Calculated properties

Compound & Space group & Method & Result \\
\hline
WRb$_2$OCl$_5$ & #107 & r²SCAN & E$_{form}$ -1.81 eV/atom \\
BiCa$_4$Te$_2$Br & #139 & GGA-PBEsol & direction-averaged hole mass m$_h$ (harmonic mean) 0.399 m_e; polycrystalline shear modulus in the Voigt-Reuss-Hill approximation 22.20 GPa; isotropic Young's modulus in the Voigt–Reuss–Hill (VRH) scheme 55.16 GPa; second-order elastic constant C$_{11}$ 88.65 GPa; second-order elastic constant C$_{12}$ 12.85 GPa; second-order elastic constant C$_{13}$ 13.21 GPa \\